Computed values

With PET-OMat-S (machine-learned potential), we obtain for Cr substituting for Mn in MnPd2 in Pnma (1 in 8) a ΔE_sub of 0.83 eV.